zinc-blende GaAs in F-43m, vacancy of As next to interstitial H, net spin 1 μB at charge +1 and 0 μB at charge 0
functional: HISS
remark: one charge is never the lowest (negative U); one vibration describes it poorly; such barriers missed their lab check, and real ones can be far lower
classical hole capture barrier at charge 0 from the configuration coordinate diagram: 0.04 eV

pristine aluminum (111) substrate, surface Al atom (bonded to 6 Al, and to Cl of the adsorbate; 0.3 Å above the adsorbate-free surface's top heavy atom) beside the adsorbed product of the step TiCl4 → TiCl3* + Cl*, adsorbed at a surface density of 0.91 × 10¹⁴ per cm²
functional: PBEsol ΔSCF on r²SCAN+rVV10 geometries
remark: its lab check passed, but had no case like this; the product may have lower forms
binding energy of the Al 2p3/2 photoemission line (zero at the Fermi level, calibrated using one measured line): 73.06 eV
XPS chemical shift of Al 2p3/2 from the substrate component: 0.42 eV

hydroxylated (101) face of α-cristobalite SiO2 with 4.9 OH nm⁻² present as single silanols, band of the bend of OH bonded to Si (mixed with the Si-O stretch of OH bonded to Si; motion of the slab's own bonds; the higher in wavenumber of 2 such; 2 modes per cell) at the reacting site after the step O-SiMe3* + AlCl3 → O-AlCl2* + SiMe3Cl (earlier: SiMe3(NMe2) binds at O-H and loses NMe2 as HNMe2), 1.6 nm² supercell
functional: r²SCAN+rVV10
remark: such values missed their lab check in r2SCAN+rVV10; the product may have lower forms
intensity-weighted band center in the harmonic approximation: 981 cm^-1

a bilayer of ZrSSe (S-Zr-Se from the bottom) on HfSe2 in AbC AcB stacking, sites lettered from the bottom, anions in capitals, strained to a common lattice
functional: optB86b-vdW
remark: not checked against measurements; sensitive to the choice of valence shells
vertical distance between the nearest atomic planes of adjacent layers: 3.060 Å